MACE-MPA-0 (machine-learned potential) gives Au3AgZn4 [R-3m] (at 20 GPa) a lowest optical phonon at the zone centre (negative if imaginary) of 60.45 cm⁻¹.
r²SCAN gives CsKBi2O4 [C2] a static dielectric constant of 15.2.
vdW-DF3-opt1 gives MgNSc<sub>2</sub> [#166] a volume of 17.2 Å³/atom.
PBEsol gives α-SSn [#62] (+2% uniaxial strain parallel to [001]) (remark: doubtful: it relaxed to a cell whose proportions differ from the given one's by over 8%) an energy relative to the unstrained cell of 0.689 meV/atom and a uniaxial stress, positive in tension of 0.479 GPa.
r²SCAN predicts that Al<sub>2</sub>MoNi [#123] has a volume of 13.5 Å³/atom.
r²SCAN gives Na2Sb2STe2Se [P1] a lowest optical phonon at the zone centre (negative if imaginary) of 40.23 cm⁻¹.
HSE06 gives AlCuNi [#63] (+1.2% equibiaxial strain in (010)) a calculated band gap of 0.00 eV.
SevenNet-0 (machine-learned potential) predicts that CdMg<sub>2</sub>Te<sub>4</sub>Zn [#111] has a shear modulus (Hill average) of 11.08 GPa, a Young's modulus (Hill average) of 30.14 GPa, an elastic constant C11 of 45.96 GPa, an elastic constant C12 of 32.13 GPa, an elastic constant C13 of 30.85 GPa and an elastic constant C33 of 45.00 GPa.